Computed values

| compound | space group | theory | electron band mass [m0] |
|---|---|---|---|
| Br7Cs2Fe2 | Cm | r2SCAN+U+rVV10 | 12.00 |
| Fe2(O2)F5 | Imma | r2SCAN+U | 0.54 |
| BiFrTe2 | R-3m | r2SCAN+rVV10 | 0.18 |
| CdMgTe2 | P3m1 | r2SCAN+rVV10 | 0.33 |
| KMn6O24P7 | P21/m | r2SCAN+U | 0.49 |
| In2ThBr6 | C2/c | r2SCAN+rVV10 | 2.10 |
| Na2GeO3 | Cmc21 | DFT (r2SCAN) | 0.44 |
| AlInMnS4 | I-4 | DFT (r2SCAN) | 1.00 |
| potassium metaantimonate | Fd-3m | DFT (r2SCAN) | 0.29 |
| K2Be(SeO4)2·2H2O | P21/c | DFT (r2SCAN) | 0.70 |
| K3Pu2Te6Zr | C2/m | r2SCAN+rVV10 | 3.90 |
| NbON | C2/m | DFT (r2SCAN) | 1.70 |
| CrHoO6Te | P-31c | r2SCAN+U | 0.90 |
| AuRu(SO4)2 | P-1 | DFT (r2SCAN) | 46.00 |
| Cs2K2Cd3O5 | P-1 | DFT (r2SCAN) | 0.37 |
| CdGaO5Sb | C2/c | DFT (r2SCAN) | 0.27 |
| Na6AmO6 | R-3 | DFT (r2SCAN) | 13.00 |
| AuRhF6 | C2/m | r2SCAN+rVV10 | 1.30 |
| F2I2K2Pb | I4/mmm | r2SCAN+rVV10 | 0.76 |
| F12PtRb2Zn3 | R-3m | DFT (r2SCAN) | 9.90 |
| BiF5Mn | C2/c | r2SCAN+U | 1.10 |
| Rb4Ag2SbP | Amm2 | r2SCAN+rVV10 | 0.43 |
| Cl6KPuSc | P-31c | r2SCAN+rVV10 | 17.00 |
| F3GaH3N | Aem2 | r2SCAN+rVV10 | 0.53 |
| Ru2O2F3 | C2/c | DFT (r2SCAN) | 2.20 |
| CaCl6RbU | P-31c | r2SCAN+U | 11.00 |
| AcCaN4Tc | P21/m | DFT (r2SCAN) | 1.30 |
| C20H22O6 | C2 | r2SCAN+rVV10 | 1.90 |
| AlCoTiV | F-43m | DFT (r2SCAN) | 2.40 |
| Cu2MgO4 | Fd-3m | DFT (r2SCAN) | 0.70 |
| CoO14S2Tb2Te2 | P-1 | r2SCAN+U | 42.00 |
| MoNb2O8 | P1 | DFT (r2SCAN) | 1.40 |